Computed values

reaction SiH$_3$CH$_3$* → CH$_3$* + SiH$_3$* on Si/Ti-terminated C54-TiSi$_2$(131) (axes a < b < c) by optB88-vdW//rev-vdW-DF2 (remark: not checked against measurements) => reaction energy (each species adsorbed separately) -0.34 eV
a-GaZnO (Ga:Zn = 5:1), O atom (bonded to 3 Ga at 1.85 to 1.89 Å) (the 4th highest in coupling of 4 such), pristine structure from quench run 8 by HSE06 on r²SCAN geometries (remark: such values missed their lab check; a learned potential made the glass) => quadrupole coupling C_Q of ¹⁷O 4.33 MHz